(111)-oriented bixbyite Y2O3 fluorinated to 3.1 bridging F per nm² and then covered with 0.5 adsorbed HF per nm², cell area 1.94 nm²; r2SCAN+rVV10; shift of the vacuum level from the unmodified surface (against the potential deep in the slab): -0.31 eV
Cu2O(111) slab with 4.8 HCl per nm² adsorbed on its originally bare surface, cell area 1.24 nm²; RPBE//r2SCAN+rVV10 (remark: a rebuilt layer, which a real surface needn't reach); shift of the vacuum level from the unmodified surface (against the potential deep in the slab): 0.88 eV
initially clean diamond(100)-(2×1) with symmetric dimers after adsorption of 7.9 O atoms per nm², cell area 1.01 nm²; r2SCAN+rVV10 (remark: a rebuilt layer, which a real surface needn't reach; r2SCAN+rVV10's magnetism here may be an artefact; this method missed its lab check on level shifts); shift of the vacuum level from the unmodified surface (against the potential deep in the slab): 1.90 eV
Si0.5Ge0.5(100)-2×1 with one H per dimer atom, post-adsorption of 4.9 HCl/nm², cell area 1.23 nm²; r2SCAN+rVV10 (remark: a rebuilt layer, which a real surface needn't reach; one random arrangement of the alloy; this method missed its lab check on level shifts); shift of the vacuum level from the unmodified surface (against the potential deep in the slab): 0.52 eV
Br-exchanged β-Si3N4(10-10) (initially 4.5 NH2 and 4.5 NH per nm², 3.0 NH2 per nm² replaced by Br), cell area 1.32 nm²; HSE06//r2SCAN+rVV10; shift of the vacuum level from the unmodified surface (against the potential deep in the slab): 1.15 eV
Cl-substituted H/4H-SiC(000-1) (one H atop each outermost C, 1.0 H per nm² replaced), cell area 0.98 nm²; r2SCAN+rVV10 (remark: on the hexagonally stacked one of this polytype's two terraces; this method missed its lab check on level shifts); shift of the vacuum level from the unmodified surface (against the potential deep in the slab): 0.47 eV
hydroxylated monoclinic ZrO2(001), with 7.5 bridging OH per nm², after adsorbing 3.7 HF per nm², 1.07 nm² cell; HSE06//r2SCAN+rVV10; shift of the vacuum level from the unmodified surface (against the potential deep in the slab): 0.33 eV
bare TiO2-terminated tetragonal SrTiO3(001) after adsorption of 9.9 HCl per nm², cell area 1.21 nm²; rev-vdW-DF2//r2SCAN+rVV10 (remark: a rebuilt layer, which a real surface needn't reach); shift of the vacuum level from the unmodified surface (against the potential deep in the slab): 1.55 eV
(001) surface of anatase TiO2, initially clean, following adsorption of 7.0 HCl nm⁻², cell area 1.28 nm²; HSE06//r2SCAN+rVV10 (remark: a rebuilt layer, which a real surface needn't reach; the starting surface has a lower form); shift of the vacuum level from the unmodified surface (against the potential deep in the slab): 0.92 eV
initially clean Si(111)-(2×2) adatom–rest-atom surface after adsorption of 3.9 Cl atoms per nm², cell area 1.53 nm²; rev-vdW-DF2//r2SCAN+rVV10 (remark: r2SCAN+rVV10 missed its lab check on level shifts); shift of the vacuum level from the unmodified surface (against the potential deep in the slab): 0.52 eV
initially bare InP(110), after adsorbing 10.9 Br per nm², 1.47 nm² cell; HSE06//r2SCAN+rVV10 (remark: a rebuilt layer, which a real surface needn't reach; r2SCAN+rVV10 missed its lab check on level shifts); shift of the vacuum level from the unmodified surface (against the potential deep in the slab): 1.36 eV
initially bare Ge(100), with buckled dimers (p(2×2)), after adsorbing 12.5 I per nm², 1.28 nm² cell; RPBE//r2SCAN+rVV10 (remark: a lower structure may exist; a rebuilt layer, which a real surface needn't reach; r2SCAN+rVV10 missed its lab check on level shifts); shift of the vacuum level from the unmodified surface (against the potential deep in the slab): 0.96 eV
rearranged OH-terminated amorphous Al2O3 after adsorption of 1.8 HF/nm², cell area 1.11 nm²; rev-vdW-DF2//r2SCAN+rVV10 (remark: a rebuilt layer, which a real surface needn't reach; one patch of a glass that a learned potential made); shift of the vacuum level from the unmodified surface (against the potential deep in the slab): 0.43 eV
HBr/α-MoO3(010) adsorption system (10.8 molecules nm⁻², initially clean surface), cell area 1.29 nm²; HSE06//r2SCAN+rVV10 (remark: a rebuilt layer, which a real surface needn't reach; the slab may be too thin); shift of the vacuum level from the unmodified surface (against the potential deep in the slab): -0.99 eV
clean (110) surface of rutile-phase SnO2 following HF adsorption to a coverage of 4.7 molecules/nm², cell area 1.29 nm²; RPBE//r2SCAN+rVV10 (remark: sensitive to the slab's thickness); shift of the vacuum level from the unmodified surface (against the potential deep in the slab): 0.32 eV
GaN(10-10), with one OH on each top Ga and one H on each top N, after replacing 1.0 OH per nm² by F, 0.99 nm² cell; HSE06//r2SCAN+rVV10; shift of the vacuum level from the unmodified surface (against the potential deep in the slab): 0.23 eV
rearranged fluorinated h-La2O3(0001) (with F) plus 6.7 nm⁻² of adsorbed HF, cell area 1.20 nm²; rev-vdW-DF2//r2SCAN+rVV10 (remark: a rebuilt layer, which a real surface needn't reach); shift of the vacuum level from the unmodified surface (against the potential deep in the slab): -0.10 eV
AlN(10-10) with one OH on each top Al and one H on each top N, after adsorption of 6.5 HCl per nm², cell area 0.93 nm²; HSE06//r2SCAN+rVV10 (remark: a rebuilt layer, which a real surface needn't reach; the starting surface has a lower form); shift of the vacuum level from the unmodified surface (against the potential deep in the slab): -0.82 eV
Cl-covered In0.5Ga0.5As(110) at a coverage of 12.3 Cl atoms/nm², starting from the clean surface, cell area 1.46 nm²; r2SCAN+rVV10 (remark: a rebuilt layer, which a real surface needn't reach; the alloy is an ordered stand-in; this method missed its lab check on level shifts); shift of the vacuum level from the unmodified surface (against the potential deep in the slab): 1.53 eV
clean (110) surface of rutile-phase GeO2 following HF adsorption to a coverage of 5.6 molecules/nm², cell area 1.07 nm²; HSE06//r2SCAN+rVV10 (remark: sensitive to the slab's thickness); shift of the vacuum level from the unmodified surface (against the potential deep in the slab): -0.18 eV